Crystal, Space group, System, Method, Magnetic moment of Ir [μB], Relaxation volume [Å³], Shortest Ir-Al distance [Å], Shortest Ir-Ta distance [Å]
hexagonal Ta₂AlC, "P6₃/mmc, No. 194", Irᵢ defect, DFT (r2SCAN), 0, 14.5, 2.28, 2.84